DFT results

Within r²SCAN+rVV10//rev-vdW-DF2, the reaction Ti(CH3CH(CH2)CH3)CpCl2* → Ti(CH3C(CH2)CH3)CpCl2* + H* on Al-terminated γ-TiAl(110) (remark: the same calculation in rev-vdW-DF2 missed its lab check; the energy of spin polarization is rev-vdW-DF2's; the barrier may be far too high, as the path may not begin at the reactant's lowest pose; the slab's lower magnetic state isn't used; further bonds break past the saddle) is found to have an activation barrier from the adsorbed reactant of 0.70 eV.

Within r²SCAN+rVV10//rev-vdW-DF2, SiH2Cl2(ads) → SiH2Cl(ads) + Cl(ads) on RhSi(011) (MnP structure, b < a < c), Si termination, Si precoverage 12.6 nm⁻² (1.58 nm² cell) (remark: the same calculation in rev-vdW-DF2 missed its lab check on clean surfaces' barriers; the search may have missed a lower arrangement of the layer) is found to have an activation barrier from the adsorbed reactant of 0.62 eV and an energy of the transition state relative to the gas-phase reactant of 0.20 eV.

the bond-breaking step N2H4* → NH2NH* + hydrogen adatom on molybdenum (110) with a preadsorbed N(CH3)2 density of 2.7 nm⁻² (1.12 nm² cell) was studied in r²SCAN+rVV10//rev-vdW-DF2 (remark: the same calculation in rev-vdW-DF2 missed its lab check on clean surfaces' barriers), where its activation barrier from the adsorbed reactant equals 0.39 eV, its reverse activation barrier from the separately adsorbed products equals 1.97 eV and its energy of the transition state less that on the clean surface, both relative to the gas equals 0.23 eV.

the reaction Ir(MeCp)(cod)* → Ir(cod)* + (MeCp)* on Ir(111) precovered with 5.0 O per nm² (1.61 nm² cell, cod: 1,5-cyclooctadiene) was studied in r²SCAN+rVV10//rev-vdW-DF2 (remark: the same calculation in rev-vdW-DF2 missed its lab check on clean surfaces' barriers; the barrier may be too high, as the path starts above the reactants' lowest state; the saddle is mainly another motion than the bond's breaking), where its activation barrier from the adsorbed reactant equals 0.99 eV.

the surface reaction SiH2Cl2_ad → SiHCl2_ad + H_ad on Si-terminated TaSi2(10-12) in the presence of 15.7 coadsorbed F per nm² (1.53 nm² cell) was studied in rev-vdW-DF2 (remark: this method missed its lab check on clean surfaces' barriers; the surface itself rearranges; the layer rearranges into a lower form than its reference; it may split as it lands; the layer has a lower arrangement that the search missed; counts from the reactant's rearranged layer; the search may have missed a lower arrangement of the layer; may include a further rebuilding of the surface), where its activation barrier from the adsorbed reactant equals 1.75 eV.

the dissociation of adsorbed CH3NH2 into adsorbed CH3 and NH2 on the Al-terminated NiAl(100) surface was studied in rev-vdW-DF2 (remark: this method missed its lab check), where its activation barrier from the adsorbed reactant equals 1.80 eV and its energy of the transition state relative to the gas-phase reactant equals 0.33 eV.

Within RPBE//rev-vdW-DF2, the splitting of surface-bound SiHCl3 into surface-bound SiCl3 and one hydrogen adatom on the nickel/silicon-terminated (010) face of NiSi (b the shortest axis, c the longest) (remark: the reactant is unbound in this method, so this means little; the top lies below the separated reactants or products) is found to have an activation barrier from the adsorbed reactant of -0.02 eV.

Within rev-vdW-DF2, the reaction SiH3Cl* → SiH3* + Cl* on Ni-terminated δ-Ni2Si(100) (axes b < a < c) precovered with 5.7 Cl per nm² (1.05 nm² cell) (remark: this method missed its lab check on clean surfaces' barriers; the layer rearranges into a higher form than its reference, and a lower one may exist; the barrier may be too high, as the path starts above the reactants' lowest state) is found to have an activation barrier from the adsorbed reactant of 0.35 eV.

H elimination from adsorbed CH2OH to adsorbed CHOH on Si-terminated ZrSi2(021) (lattice axes c < a < b) was studied in rev-vdW-DF2 (remark: this method missed its lab check), where its activation barrier from the adsorbed reactant equals 1.17 eV.

CH3CH2C* → CH3CHC* + H* on Rh(100) was studied in r²SCAN+rVV10//rev-vdW-DF2 (remark: the same calculation in rev-vdW-DF2 missed its lab check), where its activation barrier from the adsorbed reactant equals 0.57 eV.

the reaction Hf(N(CH3)2)(NH2)(Cp)* → Hf(HN(CH3)2)Cp(NH)* on Hf/N-terminated HfN(100) was studied in r²SCAN+rVV10//rev-vdW-DF2 (remark: the same calculation in rev-vdW-DF2 missed its lab check), where its activation barrier from the adsorbed reactant equals 2.15 eV.

the reaction (Cp)* → cyclo[CCHCHCHCH]* + H* on Sc/Si-terminated ScSi(010) (axes c < a < b) was studied in rev-vdW-DF2 (remark: this method missed its lab check), where its activation barrier from the adsorbed reactant equals 1.57 eV.